r²SCAN+rVV10 gives Ag1 Nb1 S2 [#187] an E_form of -0.95 eV/atom. r²SCAN predicts that O5 W3 [#2] has an E_form of -1.87 eV/atom. r²SCAN gives Al1 Ni2 Re1 [#139] (no spin) an average volume per atom of 12.3 Å³ per atom. r²SCAN+DMFT at 600 K with a fixed double counting predicts that FePt [Imma] (double counting: fixed, kelvin: 600) has a magnetic-ion PDOS normalized to the total DOS at the poorer DMFT gap edge (0 when the gap is absent or determined by a wide band) of 0.00 %.